Computed values

When Cd$_{3}$Zn$_{2}$Se$_{3}$Te$_{2}$ (space group Cm) (under uniaxial strain of -2.25% in the [100] direction) is calculated with DFT-PBEsol, the average volume per atom is 28 Å^3/atom.
We ran DFT-PBEsol on HfTiAl (space group P6$_{3}$/mmc) (remark: without LO-TO splitting) and found that its highest-frequency Γ mode without LO–TO splitting is 320 cm⁻¹.
When Ag2Cu2AlInGa2Se4Te4 (space group C2, no. 5) (+2% biaxial (100) strain at constant perpendicular cell length) is calculated with CHGNet 0.3.0 (machine-learned potential), the E$_{strained}$ − E$_{unstrained}$ is 6.150 meV per atom and the average in-plane normal stress (+ tensile, − compressive) is 1.666 GPa.
We ran DFT-PBEsol on Sc$_{2}$Ti$_{3}$N$_{4}$ (space group P$\bar{3}$m1) (ε$_{biax}$ = +2% in the (0001) plane, all other strains zero) and found that its average DOS within approximately ±0.2 eV of the Fermi level is 0.478 states/eV per atom, its E$_{strained}$ − E$_{unstrained}$ is 13.72 meV per atom and its average in-plane normal stress (+ tensile, − compressive) is 9.976 GPa.
We ran WC on MnRuZnGa (space group F-43m) (spins parallel) and found that its average volume per atom is 13 Å^3/atom.
When strontium peroxide (space group Pnma) is calculated with DFT-PBEsol, the distance from O to its farthest first-shell neighbor is 1.495 Å.
We ran HSE12 on Ba$_{2}$SrIn$_{3}$Sn$_{3}$H$_{3}$ (space group R3) and found that its calculated smallest direct gap is 1.201 eV and its median photon energy of the optical transitions is 3.157 eV.
We ran DFT-HSE06 on Li2HgSnS2Te2 (space group C2) and found that its calculated smallest direct gap is 1.890 eV.